Within DFT-r2SCAN, orthorhombic Al2Ba3F12 in Pnnm, No. 58 is found to have a static εr of 10.2.
Within r2SCAN and HSE06, monoclinic ClGdMoO4 in C2/m, No. 12 is found to have a static εr of 9.2.
Within r2SCAN+U and HSE06, ZnNi9O10 in P-1 is found to have a static εr of 12.5.
trigonal Ge3N4 in P31c, No. 159 was studied in DFT-r2SCAN, where its static εr equals 9.2. In experiments on Ge3N4 (amorphous), the static permittivity is 8 (CVD film).
Within PBEsol+U, Ca6RuO8 in Fm-3m is found to have a static εr of 12.4.
triclinic O8SeTe3 in P-1, No. 2 was studied in r2SCAN and r2SCAN+rVV10, where its static εr equals 17.8.
monoclinic F6FeSnZn in C2, No. 5 was studied in r2SCAN+U and HSE06, where its static εr equals 16.5.
Within r2SCAN+rVV10 and PBEsol, tetragonal GdRbTe4 in P4/nbm, No. 125 is found to have a static εr of 14.3.